Simulation summary

| Crystal | Symmetry | System | Functional | Calculated band-gap energy [eV] |
|---|---|---|---|---|
| rhombohedral MgMnC₂O₆ | No. 148 | -1% (101̄0) biaxial strain | HSE06 hybrid DFT | 5.48 |
| monoclinic PbSi₃C₃Sn | No. 6 | at the lattice parameters of GeSi₃C₃Sn | rSCAN | 0.00 |
| trigonal LaAl₂C₂ | No. 164 | - | DFT (PBEsol) | 0.00 |
| orthorhombic TiIrPtAu | No. 47 | - | PBEsol+DMFT | 0.00 |